Simulation summary

Al2GaAs3 [Imm2, #44] ([100] axis strained by -3.6%, remaining dimensions unchanged) was studied in MACE-MPA-0 (machine-learned potential), where its energy relative to the unstrained structure equals 13.45 meV/atom and its uniaxial normal stress (compression negative) equals -5.189 GPa. CdPbSeTe [R3m, #160] (-1% (0001) biaxial strain) was studied in RPBE, where its mean atomic volume equals 30 Å^3/atom. Within optB88-vdW, NbCrLiO4 [Imma, #74] (remark: doubtful: it includes the strain energy of another functional's geometry) is found to have a formation energy from the elements of -2.4 eV per atom. Within GFN1-xTB (tight binding), Al2Ga4PAs5 [Cm, #8] (+3% (100) biaxial strain) is found to have an energy relative to the unstrained structure of 14.82 meV/atom and an average of the two in-plane principal stresses (tension taken as positive) of 3.327 GPa. Ge7C [P3m1, #156] was studied in DFT (LDA), where its frequency of the lowest Γ-point optical mode (negative values denote imaginary frequencies) equals 50.48 1/cm. AlGa3In2As6 [P3m1, #156] was studied in PBE+D3(BJ), where its mean atomic volume equals 25 Å^3/atom. Bi2LaLi [P4/nmm, #129] (uniaxial strain ε = -0.75% along [110]) was studied in DFT-PBEsol, where its uniaxial normal stress (compression negative) equals -0.399 GPa. Within revPBE, PdMnGe [P-62m, #189] (spin polarization neglected) is found to have a density of states within about 0.4 eV of the Fermi energy of 1.611 states/eV per atom.